MgY2SiO6 (space group R-3), neutral Mg vacancy, 40-atom cell, from the pure elements by PBEsol -> ΔEf 8.16 eV
BaAu2O2 (space group I41/amd), neutral H interstitial, 30-atom cell, from the pure elements by r2SCAN+rVV10 (remark: doubtful: it includes the strain energy of another functional's geometry) -> ΔEf 0.68 eV